Computed values

At the PBEsol level, the CaMgIn(101̄0) surface in P6̄2m (13.8 Å thin film) (remark: doubtful) shows a density of states within about 0.2 eV of the Fermi level of 0.611 states/eV per atom.
According to PBEsol+DMFT, SrFeSn3 in Fmm2 has a largest lasting moment of a d shell in the paramagnet of 0.840 μB, a largest instantaneous moment of a d shell of 1.888 μB and a mass enhancement of the quasiparticles of 1.626.